r2SCAN gives the point defect Ir_i in monoclinic hafnium dioxide in P21/c, #14 (N↑ − N↓ equivalent to 1 μB at q = +2 and 0 μB at q = +1) (remark: such values missed their lab check) a ΔE_rel at q = +2, initial geometry q = +1 of 0.87 eV, a Huang–Rhys factor S for relaxation in charge state +2 from the geometry of charge state +1 of 25, an effective harmonic phonon energy of the q = +2 potential energy curve in the +2/+1 configuration coordinate diagram of 28 meV, a ΔE_rel at q = +1, initial geometry q = +2 of 0.94 eV, a Huang–Rhys factor S for relaxation in charge state +1 from the geometry of charge state +2 of 26 and an effective harmonic phonon energy of the q = +1 potential energy curve in the +2/+1 configuration coordinate diagram of 30 meV.

r2SCAN ΔSCF on r2SCAN+rVV10 geometries gives a C atom (in C12H34HfN4; bonded to 3 H and N; C-N 1.45 Å) of reacted Hf(NEtMe)4 (turned into C12H34HfN4 (with H2 from the slab, on O)) on (101) face of alpha-cristobalite SiO2 carrying 4.9 hydroxyls per square nanometre as single silanols (coverage 0.61 × 10¹⁴ cm⁻²) (remark: not checked against measurements; other products may be lower) a change in C 1s binding energy from its value for C bonded to 3 H and one N in tetrakis(ethylmethylamido)hafnium(IV) vapour of 1.37 eV, an initial-state term ΔE_init of the C 1s binding-energy shift from C with 3 H and one N as nearest neighbours in Hf(NEtMe)4 vapour of 1.87 eV and a contribution of final-state effects to the C 1s XPS shift relative to carbon bonded to 3 H and N in gaseous tetrakis(ethylmethylamido)hafnium of -0.50 eV.

RPBE//rev-vdW-DF2 gives CH3CNC(CH2)CH2 adsorbed on θ-CuAl2(001) with Al termination (remark: the same calculation in rev-vdW-DF2 missed its lab check) a formation energy referenced to gas-phase CH4, NH3 and H2 of 6.08 eV.

HSE06 ΔSCF on r2SCAN+rVV10 geometries predicts that an N atom (in C4H12NSi; bonded to 2 C and Si; accepting an H bond from O) of the adsorbed product of the step O-H* + SiH2(NEt2)2 → O-SiH2(NEt2)* + HNEt2 on hydroxylated α-Al2O3(0001), with 15.3 bridging OH per nm² (coverage 0.73 per nm²) (remark: its lab check passed, but had no case like this; the product may have lower forms) has a N 1s BE (vs. E_vac of the adsorbate-free surface, one-point calibration to experiment) of 402.83 eV.

r2SCAN predicts that wurtzite ZnO with Be on 8.33% of the cation sites ((0001) film at +1% biaxial strain, one quasi-random Zn44Be4O48 cell) (remark: the same calculation in HSE06 missed its lab check) has a computed Eg (counting any defect levels) of 1.5 eV.

PBEsol predicts that MgGa in I41/a, #88 (geometry optimized at the r²SCAN level) has a ⟨vF⟩ of 8.15 ×10⁵ m/s.

a collision-limit estimate on r2SCAN-D4//PBE0-D3(BJ) gives the gas-phase reaction Zn(OSiMe3)2 → Zn(OSiMe3) + OSiMe3 (remark: not checked against measurements) a log10 of the upper limit to the high-pressure-limit rate constant (s⁻¹) at 200 °C of -26.0, a log10 of the upper limit to the high-pressure-limit rate constant (s⁻¹) at 300 °C of -18.1 and a log10 of the upper limit to the high-pressure-limit rate constant (s⁻¹) at 400 °C of -12.5.

HSE06 gives near-interfacial nitrogen vacancy in the SiO2/GaN(1-100) system (0.6 Å into GaN from interface 2, local environment 3 Ga + 1 Si) (remark: one site in one model; a metastable level; the defect moves or rebonds away from this site; this method missed its lab check) a thermodynamic charge transition level ε(+1/0) referenced to the GaN valence band maximum of 3.18 eV, a conduction band minimum of GaN minus the (+1/0) charge transition level of 0.03 eV, a (+1/0) charge transition level above the a-SiO2 VBM of 4.46 eV, a (+1/0) charge transition level below the CBM of amorphous SiO2 of 3.02 eV, a thermodynamic charge transition level ε(0/-1) referenced to the GaN valence band maximum of 3.02 eV and a conduction band minimum of GaN minus the (0/-1) charge transition level of 0.19 eV.